DFT results

A Te dopant on a C site in 4H-SiC (1×10²⁰ cm⁻³ defects of charge +2 on quasi-cubic C sites of the 4H lattice, mean over crystal directions, ignoring scattering by free carriers) was studied in r2SCAN + T-matrix and Boltzmann transport (remark: this method missed its lab check on dopants that give free carriers; the defect's scattering is probably a little low), where its lattice thermal conductivity at 300 K with defect scattering from force-constant changes only equals 267 W m-1 K-1.